Simulation summary

Au-Zn compound Au5Zn3 (Immm, orthorhombic) by r2SCAN meta-GGA -> ρ × λ (worst axis) 10.3 ×10⁻¹⁶ Ω m²
Sr3Al2SbO9 (P-3m1) by r2SCAN meta-GGA -> ρ × λ (worst axis) 682 ×10⁻¹⁶ Ω m²
Sc-Pt compound Sc2Pt (Pnma, orthorhombic) by r2SCAN meta-GGA -> ρ × λ (worst axis) 36.0 ×10⁻¹⁶ Ω m²
Pd-Pt-Zn compound Pd2Pt3Zn (Fddd, orthorhombic) by r2SCAN meta-GGA -> ρ × λ (worst axis) 12.7 ×10⁻¹⁶ Ω m²
Mg-Al compound MgAl4 (Immm, orthorhombic) by r2SCAN meta-GGA -> ρ × λ (worst axis) 6.94 ×10⁻¹⁶ Ω m²
titanium germanide Ti5Ge4 (Pnma, orthorhombic) by r2SCAN meta-GGA -> ρ × λ (worst axis) 40.2 ×10⁻¹⁶ Ω m²
platinum germanide Pt5Ge (P-1, triclinic) by r2SCAN meta-GGA -> ρ × λ (worst axis) 10.9 ×10⁻¹⁶ Ω m²
GaSr2SbAs (P2_1/m, monoclinic) by r²SCAN+rVV10 -> ρ × λ (worst axis) 407 ×10⁻¹⁶ Ω m²
scandium hafnium niobium oxide Sc2HfNbO (P4/mmm, tetragonal) by r2SCAN meta-GGA -> ρ × λ (worst axis) 16.7 ×10⁻¹⁶ Ω m²
strontium silver tin germanide Sr2Ag4Sn3Ge (P-4m2, tetragonal) by r2SCAN meta-GGA -> ρ × λ (worst axis) 21.7 ×10⁻¹⁶ Ω m²
cobalt platinum sulfide CoPtS4 (P2/m, monoclinic) by r²SCAN+rVV10 -> ρ × λ (worst axis) 41.0 ×10⁻¹⁶ Ω m²
Sc-Pd-Cu compound ScPd6Cu5 (Cmmm, orthorhombic) by r2SCAN meta-GGA -> ρ × λ (worst axis) 20.2 ×10⁻¹⁶ Ω m²
Y-Zn-Sn compound Y2Zn3Sn3 (Pmmm, orthorhombic) by r2SCAN meta-GGA -> ρ × λ (worst axis) 16.6 ×10⁻¹⁶ Ω m²
Mg-Au-Zn compound MgAu6Zn6 (P6/mmm, hexagonal) by r2SCAN meta-GGA -> ρ × λ (worst axis) 14.0 ×10⁻¹⁶ Ω m²
Y2NiCu3 (Pmm2) by r2SCAN meta-GGA -> ρ × λ (worst axis) 14.4 ×10⁻¹⁶ Ω m²
calcium manganese iron germanide CaMnFeGe2 (I-4m2, tetragonal) by r2SCAN meta-GGA -> ρ × λ (worst axis) 626 ×10⁻¹⁶ Ω m²
La-Ni-Au compound La5Ni2Au2 (Cmce, orthorhombic) by r2SCAN meta-GGA -> ρ × λ (worst axis) 29.5 ×10⁻¹⁶ Ω m²
Zr4SnC2S (P-6m2) by r2SCAN meta-GGA -> ρ × λ (worst axis) 44.2 ×10⁻¹⁶ Ω m²
Ru2Sr2Ge2C (C2/m, monoclinic) by r2SCAN meta-GGA -> ρ × λ (worst axis) 56.0 ×10⁻¹⁶ Ω m²
Ca2Pd5Al2Sn (P4/mbm) by r2SCAN meta-GGA -> ρ × λ (worst axis) 20.9 ×10⁻¹⁶ Ω m²
Pd-Ag-Au compound Pd5Ag5Au2 (C2/m, monoclinic) by r2SCAN meta-GGA -> ρ × λ (worst axis) 16.2 ×10⁻¹⁶ Ω m²
Sr-In-Al compound Sr3In4Al2 (Cm, monoclinic) by r2SCAN meta-GGA -> ρ × λ (worst axis) 65.0 ×10⁻¹⁶ Ω m²
Sr4Pd2In3 (C2/m) by r2SCAN meta-GGA -> ρ × λ (worst axis) 43.9 ×10⁻¹⁶ Ω m²
Zr-Pd-Al compound ZrPdAl2 (Cmcm, orthorhombic) by r2SCAN meta-GGA -> ρ × λ (worst axis) 21.3 ×10⁻¹⁶ Ω m²